Computed values

r2SCAN+rVV10//rev-vdW-DF2 predicts that the reaction CHCCHCH(C)O* → CHCCH* + CCHO* on Mo(111) (remark: the same calculation in rev-vdW-DF2 missed its lab check) has an intrinsic activation energy of the surface step, from the adsorbed reactant of 0.61 eV.